Computed values

Crystal, Symmetry, Case, Theory, Remark, Result
rhombohedral CrRbC2O6, "R-3, no. 148", -, LDA, -, theoretical maximum gap around the Fermi energy 1.697 eV; theoretical electronic gap between occupied and empty levels 1.697 eV
triclinic Al8Rh2Ir, "P1, no. 1", "neutral Rh-on-Al antisite (site 2 of 8), 33-atom cell", HSE06, -, density of states within about 0.4 eV of the Fermi energy 0.241 states/eV per atom
MgTi2Ga2, P4/mbm, "(101) surface, 9.2 Å film", PBEsol, -, work function 3.7 eV
triclinic Nb3Se5, "P1, no. 1", "neutral Se-site vacancy (site 7 of 10), 48-atom cell", HSE06, -, theoretical electronic gap between occupied and empty levels 0.025 eV
rhombohedral Ni3Pu, "R-3m, no. 166", "Au-on-Ni substitution (site 1 of 3), 11.1% Au", rVV10, -, density of states within about 0.4 eV of the Fermi energy 1.970 states/eV per atom; spin polarization ratio near the Fermi energy 67.83 %; net magnetic moment of the simulation cell (spin only) 14.58 μB; maximum site-projected spin moment 4.646 μB
YbPb3, -, "(111) film, about 8 Å thick", LDA, -, density of states within about 0.2 eV of the Fermi energy 0.639 states/eV per atom
rhombohedral InAg2AuCa4, "R-3m, no. 166", "La-on-Ca substitution (14-fold site), 1 in 16", HSE03, -, density of states within about 0.4 eV of the Fermi energy 0.508 states/eV per atom
tetragonal Au6MgGe, "P4/mmm, no. 123", -, r2SCAN, "doubtful: the k-mesh, or the interpolation on it, may be too coarse", length of lattice vector a 4.079 angstrom; c-axis lattice parameter 8.459 angstrom
KAsS3, P21, -, r2SCANh, -, theoretical maximum gap around the Fermi energy 2.735 eV; theoretical electronic gap between occupied and empty levels 2.735 eV
cubic Fe4MoMg, "F-43m, no. 216", "Ti-on-Mo substitution, 1 in 4", PBEsol, doubtful, density of states within about 0.4 eV of the Fermi energy 0.924 states/eV per atom; spin polarization ratio near the Fermi energy -4.77 %; net magnetic moment of the simulation cell (spin only) 22.9 μB; maximum site-projected spin moment 1.662 μB
W, Im-3m, "Re substituting for W, 1 in 32", r2SCAN, -, length of lattice vector a 3.168 angstrom; avg. dopant–NN distance (8 neighbors) 2.738 angstrom; ΔV/V (per-atom volumes) -0.261 %
tetragonal SnAg4Ba2Ge3, "P-4m2, no. 115", -, PBEsol, -, density of states within about 0.4 eV of the Fermi energy 0.488 states/eV per atom
Ba12Al2Zn, I4/m, -, HSE06, -, "density of states within about 0.4 eV of the Fermi energy 0.899 states/eV per atom; energy of mixing ΔE_mix (reference states: Ba4Al and Ba4Zn, both in space group I4/m) -4.055 meV per atom"
GaAl6BN8, P-4m2, "Mg substituting for Al (site 2 of 2), 1 in 12", HSE06, -, theoretical maximum gap around the Fermi energy 4.279 eV; theoretical electronic gap between occupied and empty levels 0.000 eV
trigonal La3N2S (11-20) surface, "P-3m1, no. 164", 9.5 Å film, PBEsol, -, work function 2.0 eV
cubic PtCaGe, "P213, no. 198", -, PET-OMat-S (machine-learned potential), -, lowest zone-centre optic mode frequency (negative when imaginary) 34.61 cm^-1